Calculated properties

Ga dangling bond with three N back-bonds and added SH near the SiO2 interface on the polar faces of Al0.25Ga0.75N, within Al0.25Ga0.75N at 0.6 Å from interface 1, formed by SiO2 and the metal-polar (0001) surface of Al0.25Ga0.75N by HISS (remark: one site in one model; the site was built around H, so may be tight; a lower structure may be missing; the passivant also bonds to other atoms; the passivant doesn't stay bonded at the defect; the defect moves or rebonds away from this site; not checked against measurements) → binding energy (positive if bound) relative to a free SH radical (Fermi level at the VBM of Al0.25Ga0.75N) 2.32 eV
Ge dangling bond backed by Ge_2O, with added SH, in the interface region of HfO2 on a Ge(001) substrate, distance from interface 2 0.3 Å, within Ge, underside (001) face adjoining HfO2 by HSE06 hybrid DFT (remark: one site in one model; the site was built around H, so may be tight; a lower structure may be missing; a nearby site is lower; a lower state of another sort isn't counted; not checked against measurements) → binding energy (positive if bound) relative to a free SH radical (charge 0 before and after) 1.46 eV, binding energy (positive if bound) relative to a free SH radical (Fermi level at mid-gap of Ge) 1.15 eV, binding energy (positive if bound) relative to a free SH radical (Fermi level at the CBM of Ge) 0.82 eV